DFT results

Ta3MoGe2C2 in P3m1, no. 156 | DFT-HSE06 | formation energy -0.47 eV/atom
Zr4Ag3AuZn4 in Imm2, no. 44 | DFT-PBEsol | formation energy -0.29 eV/atom
LaAs2 (lanthanum diarsenide) in P21/c, no. 14 | SevenNet-0 (machine-learned potential) | formation energy -1.07 eV/atom
BaLu2Ag3 in P4/mmm, no. 123 | DFT-PBEsol | formation energy -0.27 eV/atom
MgZrIrAl in F-43m, no. 216 | DFT (LDA) | formation energy -0.68 eV/atom
NbRu5Si4 in P4/mmm, no. 123 | DFT-r2SCAN | formation energy -0.61 eV/atom
TaNb3CN in Cm, no. 8 | DFT-HSE06 (remark: doubtful: it includes the strain energy of another functional's geometry) | formation energy -0.71 eV/atom
YGaBAs3 in C2221, no. 20 | DFT-r2SCAN | formation energy -0.22 eV/atom